DFT results

non-crystalline In-Ga oxide of metal composition In:Ga = 1:5, Ga atom (bonded to 4 O; 3.90 Å from the defect) at interstitial H (charge -1; as a hydroxyl; nearest metals Ga at 2.4 Å, In at 2.6 Å, Ga at 2.6 Å, Ga at 2.9 Å and In at 3.2 Å) by r²SCAN (remark: not checked against measurements; a learned potential made the glass; metals trap two of the electrons, and in HSE06 such forms are almost never as stable as charge +1; includes a lasting rearrangement of the glass; without the cell's charged background, about 0.2 eV higher per unit of positive charge; with the core hole its sign may differ) -> initial-state chemical shift of the Ga 1s binding energy from its mean in the defect-free film 0.17 eV, ΔEB(Ga 1s, initial state) with respect to the same site in the defect-free cell 0.07 eV
h-BN, O-on-N substitution paired with a H interstitial defect, at the measured lattice, charge +1, spin 1/2, about Cs symmetry, nucleus: N with 3 B at 1.46 Å, 1.81 Å from the atom with the most spin by HSE -> ¹⁴N principal hyperfine coupling constant (smallest in magnitude) 12.0 MHz, ¹⁴N A-tensor eigenvalue of intermediate magnitude 12.0 MHz, largest-magnitude principal value of the ¹⁴N hyperfine tensor 39.2 MHz, part of the ¹⁴N hyperfine constant a_iso due to core-electron spin polarization -8.64 MHz